DFT results

When a (100) slab of cherepanovite (AsRh) (d$_{slab}$ = 5.6 Å) is calculated with HSE06, the density of states within about 0.2 eV of the Fermi energy is 0.490 states/eV per atom.

We ran HSE06 on the (100) NbPd$_7$ surface (space group I4/mmm, No. 139) (d$_{slab}$ = 9.8 Å) and found that its density of states within about 0.2 eV of the Fermi energy is 0.404 states/eV per atom.

When the (11$\bar{2}$0) Al$_2$Hf$_3$Nb surface (space group P$\bar{3}$m1, No. 164) (d$_{slab}$ = 9.5 Å) is calculated with HSE06, the density of states within about 0.2 eV of the Fermi energy is 0.535 states/eV per atom.

We ran r2SCAN+SOC on the (100) Cu$_2$La$_3$Zn$_7$ surface (space group C2/m, No. 12) (d$_{slab}$ = 4.4 Å) and found that its density of states within about 0.2 eV of the Fermi energy is 0.934 states/eV per atom.

We ran LDA on the (10$\bar{1}$0) Ga$_3$Ir$_2$Mg$_3$Rh surface (space group P$\bar{6}$2m, No. 189) (d$_{slab}$ = 12.6 Å) and found that its density of states within about 0.2 eV of the Fermi energy is 0.378 states/eV per atom.

We ran HSE06 on the (100) AlPt$_2$ surface (space group Pnma, No. 62) (d$_{slab}$ = 5.4 Å) and found that its density of states within about 0.2 eV of the Fermi energy is 0.342 states/eV per atom.

We ran r²SCAN on the (11$\bar{2}$0) PtRu surface (space group P$\bar{6}$m2, No. 187) (d$_{slab}$ = 5.5 Å) and found that its density of states within about 0.2 eV of the Fermi energy is 1.520 states/eV per atom.

We ran r2SCAN+D3(BJ) on the (10$\bar{1}$0) Al$_7$Zn$_2$ surface (space group P$\bar{3}$1m, No. 162) (d$_{slab}$ = 8.5 Å) and found that its density of states within about 0.2 eV of the Fermi energy is 0.301 states/eV per atom.

When a two-dimensional (2D) nanosheet of Mn$_2$NbS$_6$ (space group C2/m, No. 12) (thickness 1 layer) is calculated with r2SCAN+rVV10, the density of states within about 0.2 eV of the Fermi energy is 0.311 states/eV per atom, the near-E$_F$ spin polarization is -69.33 % and the largest local magnetic moment (spin contribution) is 2.874 Bohr magnetons.

We ran r2SCAN+rVV10 on the (010) Au$_2$La$_2$Ni surface (space group C2/m, No. 12) (d$_{slab}$ = 8.0 Å) and found that its density of states within about 0.2 eV of the Fermi energy is 0.645 states/eV per atom.

We ran PBEsol on the (110) AuZr$_3$ surface (space group P4/mmm, No. 123) (d$_{slab}$ = 6.8 Å) and found that its density of states within about 0.2 eV of the Fermi energy is 1.493 states/eV per atom.

We ran optB88-vdW on a sheet of ZrSnSe4 (space group Pmn21) (1 layer) and found that its density of states within about 0.2 eV of the Fermi energy is 0.251 states/eV per atom.

When the (11-20) surface of Ru3Ir2Ni (space group P3m1) (8.1 Å film) is calculated with r2SCAN+rVV10, the density of states within about 0.2 eV of the Fermi energy is 1.367 states/eV per atom.

We ran BEEF-vdW on InMg$_5$Rh$_4$ (space group P4/mmm, No. 123) and found that its density of states within about 0.2 eV of the Fermi energy is 0.484 states/eV per atom.

When LaRuSn3 (space group I4mm) is calculated with optPBE-vdW, the density of states within about 0.2 eV of the Fermi energy is 0.442 states/eV per atom.

When the (110) Ag$_3$In$_2$Sn$_2$ surface (space group C2/m, No. 12) (d$_{slab}$ = 9.0 Å) is calculated with rev-vdW-DF2, the density of states within about 0.2 eV of the Fermi energy is 0.383 states/eV per atom.